Calculated properties

Formula; Symmetry; System; Theory; Remark; Result
CdPSe2S; C2/m; isolated sheet, 1L; DFT (LDA); -; hole mass (harmonic mean over directions) 0.542 m_e
(101)-oriented YFeB surface; P4/nmm; film 12.7 angstroms in thickness; DFT-PBEsol; -; magnetic moment 0.16 μB per atom
(11-20)-oriented MgSn4Te5 surface; R-3m; film 8.8 angstroms in thickness; DFT-HSE06; -; ionization energy 5.08 eV
(010)-oriented BaTeI surface; Immm; film 9.7 angstroms in thickness; DFT-HSE06; -; calculated smallest direct gap 2.003 eV
RuZnSn4; I4/mcm; silver atom occupying a ruthenium lattice site (Ag(Ru)), 1 in every 4 substituted; DFT-r2SCAN; -; density of states within about 0.4 eV of the Fermi level 0.401 states/eV per atom
Nb4VC5; C2/m; sulfur atom occupying a carbon lattice site (S(C)) (next to 4 Nb and 2 V), 1 in every 15 substituted; DFT-PBEsol; -; density of states within about 0.4 eV of the Fermi level 0.416 states/eV per atom
Ni4Pt4Cu; I4/mmm; -; DFT-r2SCAN; -; volume 13.1 Å³ per atom
HgTeCl; P-1; sheet, 2 layers; rVV10; -; electron effective mass 0.19 electron masses
AlBN2; Pc; -; DFT-HSE06; -; calculated smallest direct gap 4.486 eV
YPd4P2; C2/m; nickel atom occupying a palladium lattice site (Ni(Pd)) (site 2 of 2), 1 in every 16 substituted; r2SCAN+rVV10; -; density of states within about 0.4 eV of the Fermi level 0.378 states/eV per atom
ordered GaTe0.5S0.5; C2/m; isolated sheet, 1L; r2SCAN+D3(BJ); -; calculated smallest direct gap 1.770 eV
(010)-oriented Hf3Rh2CuGaAl2 surface; Amm2; film 6.2 angstroms in thickness; DFT-r2SCAN; doubtful; density of states within about 0.2 eV of the Fermi level 0.799 states/eV per atom
FePtNi2; I4/mmm; -; DFT-r2SCAN; -; "lattice constant a 3.667 Å; lattice constant c 7.282 Å"
Mg3Y3Rh2Zn; P-62m; -; PET-OMAD-S (machine-learned potential); -; volume 20.5 Å³ per atom
InGaSe2; P3m1; -; r2SCAN+D3(BJ); -; formation energy -0.64 eV per atom
Ca6In2O; Fm-3m; -; DFT-r2SCAN; -; lattice constant a 9.963 Å